Crystal & Space group & Method & Refractive index at 589 nm (at 41° from b) & Refractive index at 589 nm (at 36° from a) & Refractive index at 589 nm (at 39° from c) \\
\hline
C$_{32}$H$_{40}$N$_{2}$S$_{2}$ & P-1 & r2SCAN+rVV10 shifted to the HSE06 gap & 1.60 & 1.92 & 2.83 \\